Cu2Ga3 (P-3m1)
functional: r²SCAN
calculated density: 7.48 g/cc
energy relative to competing phases: 62 meV per atom
atomisation energy per atom: 3.30 eV/atom
DOS at the Fermi level: 0.36 per eV per atom

Cd2Ge2AsP3 (C2)
functional: r²SCAN
calculated density: 4.83 g/cc
energy relative to competing phases: 2 meV per atom
atomisation energy per atom: 3.03 eV/atom

Ca2SnO4 (Pbam)
functional: r²SCAN
calculated density: 4.79 g/cc
energy relative to competing phases: -28 meV per atom
atomisation energy per atom: 5.40 eV/atom

ScAl7N8 (Cm)
functional: HSE06
calculated density: 3.31 g/cc
energy relative to competing phases: 84 meV per atom

ScPdAl (P-62m)
functional: r²SCAN
calculated density: 5.65 g/cc
energy relative to competing phases: 16 meV per atom
atomisation energy per atom: 4.78 eV/atom
DOS at the Fermi level: 0.69 per eV per atom

SnNbSe2 (P-6m2)
functional: r2SCAN+rVV10
calculated density: 6.54 g/cc
energy relative to competing phases: 6 meV per atom
atomisation energy per atom: 4.66 eV/atom
DOS at the Fermi level: 0.29 per eV per atom

LiMnO2 (Pmmn)
functional: r2SCAN+U
calculated density: 4.23 g/cc
energy relative to competing phases: 10 meV per atom
experimental value: density = 4.2 g/cm³ (orthorhombic)

ZrIrSn (P-62m)
functional: r²SCAN
calculated density: 11.55 g/cc
energy relative to competing phases: 18 meV per atom
atomisation energy per atom: 6.17 eV/atom
DOS at the Fermi level: 0.15 per eV per atom

In2Ti2O7 (C2/m)
functional: r²SCAN
calculated density: 4.82 g/cc
energy relative to competing phases: 33 meV per atom
atomisation energy per atom: 5.72 eV/atom

Sc5Mo2C7 (Imm2)
functional: r²SCAN
calculated density: 5.02 g/cc
energy relative to competing phases: 93 meV per atom
atomisation energy per atom: 6.51 eV/atom
DOS at the Fermi level: 0.29 per eV per atom

InSb2Se3 (P-3m1)
functional: r2SCAN+rVV10
calculated density: 5.99 g/cc
energy relative to competing phases: 26 meV per atom
atomisation energy per atom: 3.11 eV/atom
DOS at the Fermi level: 0.01 per eV per atom

Sr2IrO4 (I4/mmm)
functional: r²SCAN
calculated density: 7.39 g/cc
energy relative to competing phases: 27 meV per atom
DOS at the Fermi level: 0.29 per eV per atom

GdCo3ZnB (P6/mmm)
functional: r²SCAN
calculated density: 8.83 g/cc
energy relative to competing phases: 32 meV per atom
atomisation energy per atom: 4.58 eV/atom
DOS at the Fermi level: 0.59 per eV per atom

Ca2CoReO6 (P21/c)
functional: r2SCAN+U
calculated density: 6.06 g/cc
energy relative to competing phases: -12 meV per atom

CuIn2Se4 (I-4)
functional: r2SCAN+rVV10
calculated density: 5.61 g/cc
energy relative to competing phases: 52 meV per atom
atomisation energy per atom: 3.39 eV/atom
DOS at the Fermi level: 0.68 per eV per atom

AcB6 (Pm-3m)
functional: r²SCAN
calculated density: 6.53 g/cc
energy relative to competing phases: -264 meV per atom
atomisation energy per atom: 6.42 eV/atom
DOS at the Fermi level: 0.10 per eV per atom